DFT results

* SiB in P6_3/mmc, No. 194: r2SCAN shear modulus 36 GPa, Young's modulus 101 GPa
* zinc tantalum niobium oxide ZnTaNbO6 in P1, No. 1: r2SCAN shear modulus 35 GPa, Young's modulus 94 GPa
* lead indium protactinium sulfide Pb2InPaS6 in P2_1/c, No. 14: PBEsol shear modulus 22 GPa, Young's modulus 59 GPa
* MgCdGe2P4 in I-4, No. 82: r2SCAN shear modulus 37 GPa, Young's modulus 95 GPa
* intermetallic MgZr3 in Pm-3m, No. 221: r2SCAN shear modulus 42 GPa, Young's modulus 107 GPa
* rubidium lithium chloride Rb3LiCl4 in R-3c, No. 167: r2SCAN+rVV10 shear modulus 10 GPa, Young's modulus 25 GPa
* Li3Mn5Ni5Ge5 in I-4m2: r2SCAN shear modulus 62 GPa, Young's modulus 157 GPa
* potassium copper tin oxide KCu3Sn2O6 in C2/m, No. 12: r2SCAN shear modulus 42 GPa, Young's modulus 113 GPa
* Na2TlW2Mo2O12 in P-4m2, No. 115: r2SCAN shear modulus 114 GPa, Young's modulus 291 GPa
* RbKNi4Co2O12 in C2/m, No. 12: r2SCAN+U shear modulus 40 GPa, Young's modulus 101 GPa
* CuAlSi2As4 in Pc, No. 7: r2SCAN shear modulus 50 GPa, Young's modulus 124 GPa
* titanium tantalum nitride Ti2TaN3 in P6_3/mmc, No. 194: r2SCAN shear modulus 212 GPa, Young's modulus 520 GPa
* lutetium vanadium oxide Lu3VO7 in C2/m, No. 12: r2SCAN shear modulus 49 GPa, Young's modulus 130 GPa
* triclinic CuWO4: r2SCAN+U shear modulus 58 GPa, Young's modulus 151 GPa
* nickel cobalt oxide Ni2Co3O9 in P-1, No. 2: r2SCAN shear modulus 114 GPa, Young's modulus 293 GPa
* Ba3La2Ge2Se4 in R3m, No. 160: r2SCAN+rVV10 shear modulus 25 GPa, Young's modulus 64 GPa
* rhenium boride ReB3 in P-6m2, No. 187: PBEsol shear modulus 243 GPa, Young's modulus 588 GPa
* epsilon1-Cu3Ge: r2SCAN shear modulus 52 GPa, Young's modulus 140 GPa
* rubidium yttrium telluride RbYTe2 in P6_3/mmc, No. 194: r2SCAN shear modulus 18 GPa, Young's modulus 45 GPa
* AuS in Cccm: r2SCAN shear modulus 6 GPa, Young's modulus 16 GPa
* potassium bismuth vanadium oxide K3Bi2V3O12 in C2/c, No. 15: r2SCAN shear modulus 26 GPa, Young's modulus 65 GPa
* nickel aluminum silicide NiAlSi in Ima2, No. 46: r2SCAN shear modulus 76 GPa, Young's modulus 195 GPa
* Fe3Rh in Fm-3m: r2SCAN shear modulus 87 GPa, Young's modulus 230 GPa
* cubic spinel Zn2GeO4 in Fd-3m: r2SCAN shear modulus 75 GPa, Young's modulus 199 GPa
* Sc2Si4O11 in C2/c, No. 15: r2SCAN shear modulus 66 GPa, Young's modulus 163 GPa
* HfTaCP in R3m, No. 160: r2SCAN shear modulus 159 GPa, Young's modulus 385 GPa
* CoGe in P6/mmm: r2SCAN shear modulus 105 GPa, Young's modulus 264 GPa
* erbium iron gallium carbide ErFe2Ga2C in P4/mmm, No. 123: r2SCAN shear modulus 83 GPa, Young's modulus 204 GPa
* Ag2TeCl6 in P-31m, No. 162: r2SCAN+rVV10 shear modulus 9 GPa, Young's modulus 26 GPa
* Rb7Na3Er4GeF24 in R3, No. 146: r2SCAN+rVV10 shear modulus 18 GPa, Young's modulus 48 GPa
* Ta7O16(BO3) in Pm: r2SCAN shear modulus 72 GPa, Young's modulus 187 GPa
* intermetallic Li4ZnGa2 in R-3m, No. 166: r2SCAN shear modulus 37 GPa, Young's modulus 86 GPa